DFT results

Q: What does GGA-PBE give for a (110) slab of YScN2 [P4/mmm] (7.1 Å thick layer)?
A: The E_vac − E_CBM is 2.97 eV.